tetragonal ordered Hf₀.₂₅Zr₀.₇₅O₂ [I4̄2m], +1.5% biaxial strain in the (110) plane by r²SCAN => conduction-band effective mass 0.89 m0
orthorhombic tridymite (silicon dioxide) [C222₁] by GGA-PBE => conduction-band effective mass 0.55 m0 [experiment: SiO2 (amorphous): electron mass 0.5 m_e (film, tunnelling effective mass, thermally grown thin oxide, Fowler-Nordheim tunnelling)]
3C-silicon carbide [F4̄3m] by PW91 => conduction-band effective mass 0.29 m0 [experiment: electron mass 0.31 m_e (zincblende)]
hexagonal AlGaIn₂O₆ [P6̄m2] by LDA => conduction-band effective mass 0.24 m0